First-principles data

1. AlGaSc₂Se₆ in R3, no. 146: MACE-MPA-0 (machine-learned potential) single-crystal elastic constant C44 22.96 GPa, Poisson's ratio (Hill) 0.263, longitudinal wave velocity of the polycrystalline aggregate 4.223 km/s, speed of sound (shear waves, polycrystal) 2.395 km/s, Debye temperature from elastic constants 276.3 K
2. NiPtFe₂ in R3̄m, no. 166: EAM (force field) single-crystal elastic constant C44 39.42 GPa, Poisson's ratio (Hill) 0.377, longitudinal wave velocity of the polycrystalline aggregate 4.124 km/s, speed of sound (shear waves, polycrystal) 1.834 km/s, Debye temperature from elastic constants 269.4 K
3. MgHgSeTe in P4/mmm, no. 123: PET-OMat-S (machine-learned potential) single-crystal elastic constant C44 19.54 GPa, Poisson's ratio (Hill) 0.297, longitudinal wave velocity of the polycrystalline aggregate 3.451 km/s, speed of sound (shear waves, polycrystal) 1.853 km/s, Debye temperature from elastic constants 208.6 K
4. ordered InTe₀.₅Se₀.₅ in R3m, no. 160: PET-MAD-S 1.6+D3(BJ) (machine-learned potential) single-crystal elastic constant C44 9.34 GPa, Poisson's ratio (Hill) 0.273
5. NbTe₄ in P4/mcc, no. 124: DFT-PBEsol single-crystal elastic constant C44 11.64 GPa
6. fcc Cu: DFT (r2SCAN) single-crystal elastic constant C44 89.62 GPa, Poisson's ratio (Hill) 0.345, longitudinal wave velocity of the polycrystalline aggregate 5.100 km/s, speed of sound (shear waves, polycrystal) 2.482 km/s, Debye temperature from elastic constants 367.1 K; vs observed: C44 = 75 GPa (from elastic measurements), Poisson's ratio = 0.35 (annealed), longitudinal speed of sound = 4759 m/s, or 4.759 km/s (fcc, bulk waves), transverse speed of sound = 2325 m/s, or 2.325 km/s (fcc), Debye temperature = 310 K (fcc, approximate, temperature dependent)
7. ordered Mg₀.₂Cd₀.₈O in R3m, no. 160: SevenNet-l3i5+D3(BJ) (machine-learned potential) single-crystal elastic constant C44 14.62 GPa, Poisson's ratio (Hill) 0.415, longitudinal wave velocity of the polycrystalline aggregate 4.727 km/s, speed of sound (shear waves, polycrystal) 1.804 km/s, Debye temperature from elastic constants 242.7 K
8. Na₂SO in P31m, no. 157: MACE-MPA-0 (machine-learned potential) single-crystal elastic constant C44 12.29 GPa
9. ordered Hg₀.₅Zn₀.₅Te in P6₃mc, no. 186: DFT-PBE (remark: doubtful) single-crystal elastic constant C44 14.11 GPa, Poisson's ratio (Hill) 0.327, longitudinal wave velocity of the polycrystalline aggregate 2.957 km/s, speed of sound (shear waves, polycrystal) 1.500 km/s, Debye temperature from elastic constants 155.8 K
10. PbAgLiN₂ in P4̄m2, no. 115: PET-OMat-S (machine-learned potential) single-crystal elastic constant C44 2.77 GPa, Poisson's ratio (Hill) 0.397, longitudinal wave velocity of the polycrystalline aggregate 3.485 km/s, speed of sound (shear waves, polycrystal) 1.442 km/s, Debye temperature from elastic constants 194.1 K
11. In₆Ag₄K in P6̄m2, no. 187: PET-OMAD-S (machine-learned potential) single-crystal elastic constant C44 21.50 GPa, Poisson's ratio (Hill) 0.332, longitudinal wave velocity of the polycrystalline aggregate 3.209 km/s, speed of sound (shear waves, polycrystal) 1.609 km/s, Debye temperature from elastic constants 188.6 K
12. MnCo₂Fe₃ in P3̄m1, no. 164: SevenNet-0 (machine-learned potential) single-crystal elastic constant C44 56.36 GPa, Poisson's ratio (Hill) 0.221, longitudinal wave velocity of the polycrystalline aggregate 4.292 km/s, speed of sound (shear waves, polycrystal) 2.568 km/s, Debye temperature from elastic constants 382.8 K
13. OsPbPAs in P3m1, no. 156: DFT-PBE single-crystal elastic constant C44 -4.89 GPa
14. trigonal Se in P3₁21, no. 152: PET-OMat-S (machine-learned potential) single-crystal elastic constant C44 9.35 GPa, Poisson's ratio (Hill) 0.215; vs observed: C44 = 14.8 GPa (trigonal, single crystal, 298 K), Poisson's ratio = 0.27 (trigonal, isotropic value calculated from elastic data)
15. HfSnMg₂O₆ in R3, no. 146: MACE-MPA-0 (machine-learned potential) single-crystal elastic constant C44 67.54 GPa, Poisson's ratio (Hill) 0.284, longitudinal wave velocity of the polycrystalline aggregate 6.321 km/s, speed of sound (shear waves, polycrystal) 3.472 km/s, Debye temperature from elastic constants 506.6 K
16. Sn₂KAsBr₂ in P6̄m2, no. 187: PET-MAD-S 1.6 (machine-learned potential) single-crystal elastic constant C44 20.54 GPa, Poisson's ratio (Hill) 0.285, longitudinal wave velocity of the polycrystalline aggregate 3.345 km/s, speed of sound (shear waves, polycrystal) 1.834 km/s, Debye temperature from elastic constants 193.8 K
17. ZrHf₂Ba₃O₉ in P3̄m1, no. 164: MACE-MPA-0 (machine-learned potential) single-crystal elastic constant C44 98.66 GPa
18. Ba2SrRu3O9 in P4/mmm: MACE-MPA-0 (machine-learned potential) single-crystal elastic constant C44 69.57 GPa, Poisson's ratio (Hill) 0.337, longitudinal wave velocity of the polycrystalline aggregate 5.955 km/s, speed of sound (shear waves, polycrystal) 2.955 km/s, Debye temperature from elastic constants 418.4 K
19. ordered Ge₀.₂Si₀.₈C in I4̄, no. 82: PET-OMat-S (machine-learned potential) single-crystal elastic constant C44 219.4 GPa, Poisson's ratio (Hill) 0.160, Vickers hardness predicted by an empirical model 26.20 GPa, longitudinal wave velocity of the polycrystalline aggregate 10.66 km/s, speed of sound (shear waves, polycrystal) 6.785 km/s, Debye temperature from elastic constants 1005 K
20. Ni₅PtFe₂ in P4/mmm, no. 123: PET-OMat-S (machine-learned potential) single-crystal elastic constant C44 130.4 GPa
21. Pd₄Co₂Fe in R3̄m, no. 166: PET-OMat-S (machine-learned potential) single-crystal elastic constant C44 60.98 GPa
22. Pb₂CGe in R3m, no. 160: PET-MAD-S 1.6 (machine-learned potential) single-crystal elastic constant C44 22.27 GPa, Poisson's ratio (Hill) 0.313, longitudinal wave velocity of the polycrystalline aggregate 3.209 km/s, speed of sound (shear waves, polycrystal) 1.674 km/s, Debye temperature from elastic constants 190.0 K
23. Ga₃InSe₃S in P3m1, no. 156: PET-OMAD-S+D3(BJ) (machine-learned potential) single-crystal elastic constant C44 13.74 GPa, Poisson's ratio (Hill) 0.264
24. beta-Sc: DFT-PBE single-crystal elastic constant C44 32.03 GPa, Poisson's ratio (Hill) 0.412; vs observed: Sc (hcp, α, P63/mmc): Poisson's ratio = 0.279 (298 K)